Simulation summary

1. Zr3NO [R-3]: MACE-MPA-0 (machine-learned potential) elastic constant C44 84.93 GPa, Poisson's ratio (Hill average) 0.304, longitudinal speed of sound in a polycrystal 6.639 km/s, transverse speed of sound in a polycrystal 3.522 km/s, elastic Debye temperature 477.8 K
2. Rb2MnI4 (rubidium manganese iodide) [I4/mmm]: MACE-MPA-0 (machine-learned potential) (remark: not the ground state) elastic constant C44 6.66 GPa, Poisson's ratio (Hill average) 0.271, longitudinal speed of sound in a polycrystal 2.570 km/s, transverse speed of sound in a polycrystal 1.440 km/s, elastic Debye temperature 134.1 K
3. NbMo2SiC4 [P3m1], P3m1 order with 30% unlike pairs: PET-OMat-S (machine-learned potential) elastic constant C44 27.68 GPa, highest zone-centre vibration of the computed cell 699.1 cm⁻¹, energy relative to the P3m1 order with 20% unlike pairs -12.18 meV/atom, Poisson's ratio (Hill average) 0.390, longitudinal speed of sound in a polycrystal 6.623 km/s, transverse speed of sound in a polycrystal 2.813 km/s
4. MnNiSn4 intermetallic [P4/mmm]: PET-OMat-S (machine-learned potential) (remark: not the ground state) elastic constant C44 14.04 GPa, Poisson's ratio (Hill average) 0.345, longitudinal speed of sound in a polycrystal 3.014 km/s, transverse speed of sound in a polycrystal 1.465 km/s, elastic Debye temperature 176.4 K
5. Ir4Co5Ni intermetallic [P4/mmm]: SevenNet-0 (machine-learned potential) elastic constant C44 97.30 GPa, Poisson's ratio (Hill average) 0.367, longitudinal speed of sound in a polycrystal 4.537 km/s, transverse speed of sound in a polycrystal 2.081 km/s, elastic Debye temperature 303.0 K
6. PdAuP2 [P-3m1], at 2 GPa: PBEsol elastic constant C44 -3.48 GPa
7. V2Mn3CoSi2 (vanadium manganese cobalt silicide) [R3m]: MACE-MPA-0 (machine-learned potential) elastic constant C44 104.7 GPa, Poisson's ratio (Hill average) 0.302, longitudinal speed of sound in a polycrystal 7.462 km/s, transverse speed of sound in a polycrystal 3.975 km/s, elastic Debye temperature 589.8 K
8. AuIn3P2Te2 [P-4m2]: PBEsol elastic constant C44 28.20 GPa, Poisson's ratio (Hill average) 0.341, longitudinal speed of sound in a polycrystal 3.725 km/s, transverse speed of sound in a polycrystal 1.830 km/s, elastic Debye temperature 199.7 K
9. Co2Ag3 intermetallic [R-3m]: SevenNet-l3i5 (machine-learned potential) elastic constant C44 31.10 GPa, Poisson's ratio (Hill average) 0.361, longitudinal speed of sound in a polycrystal 4.604 km/s, transverse speed of sound in a polycrystal 2.150 km/s, elastic Debye temperature 290.9 K
10. Sr2Ti2O5 (strontium titanium oxide) [P4/mmm]: SevenNet-l3i5 (machine-learned potential) elastic constant C44 52.18 GPa, Poisson's ratio (Hill average) 0.266, longitudinal speed of sound in a polycrystal 6.471 km/s, transverse speed of sound in a polycrystal 3.655 km/s, elastic Debye temperature 509.3 K
11. Mo4Ag intermetallic [I4/m]: EAM (force field) elastic constant C44 100.5 GPa, Poisson's ratio (Hill average) 0.280, longitudinal speed of sound in a polycrystal 5.659 km/s, transverse speed of sound in a polycrystal 3.130 km/s, elastic Debye temperature 410.5 K
12. NbMo6 intermetallic [R-3m]: MACE-MPA-0 (machine-learned potential) elastic constant C44 139.7 GPa, Poisson's ratio (Hill average) 0.343, longitudinal speed of sound in a polycrystal 6.760 km/s, transverse speed of sound in a polycrystal 3.308 km/s, elastic Debye temperature 438.9 K
13. Pt2NiAgAl6 [P3m1]: MACE-MPA-0 (machine-learned potential) elastic constant C44 60.33 GPa, Poisson's ratio (Hill average) 0.299, longitudinal speed of sound in a polycrystal 5.312 km/s, transverse speed of sound in a polycrystal 2.845 km/s, elastic Debye temperature 375.9 K
14. CaPb2Te3 (calcium lead telluride) [P-3m1], on the lattice of SrPb2Te3: PET-OMAD-S (machine-learned potential) elastic constant C44 31.10 GPa, Poisson's ratio (Hill average) 0.253, longitudinal speed of sound in a polycrystal 3.022 km/s, transverse speed of sound in a polycrystal 1.737 km/s, elastic Debye temperature 176.3 K
15. ZnBi2Te (zinc bismuth telluride) [R3m]: PET-OMAD-S+D3(BJ) (machine-learned potential) elastic constant C44 14.08 GPa, Poisson's ratio (Hill average) 0.331
16. LiTaOsSn intermetallic [F-43m]: optB88-vdW elastic constant C44 103.0 GPa, Poisson's ratio (Hill average) 0.308, longitudinal speed of sound in a polycrystal 4.664 km/s, transverse speed of sound in a polycrystal 2.457 km/s, elastic Debye temperature 324.1 K